Calculated properties

Compound & Space group & Theory & Remark & Formation energy referenced to the C2/m phases of Ta6W and Nb6W [meV per atom] \\
\hline
Ta3Nb3W & Cm & BEEF-vdW & doubtful: it includes the strain energy of another functional's geometry & 5.180 \\